Simulation summary

We ran HISS on missing O atom with N added, near the boundary of amorphous SiO2 on amorphous InGaZnO4 (within non-crystalline SiO2, 0.3 Å from interface no. 1) (remark: one site in one model; a metastable level in HSE06; the defect moves or rebonds away from this site; a nearby site is lower; a lower state of another sort isn't counted; includes a wider rearrangement of the stack; an unsure charge correction; its depth differs with its charge; the same calculation in HSE06 missed its lab check) and found that its +4/+3 CTL referenced to the VBM of amorphous InGaZnO4 is 1.90 eV.
When interstitial O near the interface of amorphous Al2O3 on amorphous InGaZnO4 (0.5 Å into the amorphous InGaZnO4 from interface 2, bonded to 1 O + 1 Zn at charge +2, bonded to 1 Al + 2 In + 1 Zn at charge -2) is calculated with r²SCAN (remark: one site in one model; a metastable level in HSE06; the glass itself may hold the carrier; includes a wider rearrangement of the stack; not converged with the cell's size; its depth differs with its charge; the same calculation in HSE06 missed its lab check), the -1/-2 CTL referenced to the VBM of amorphous InGaZnO4 is 0.39 eV.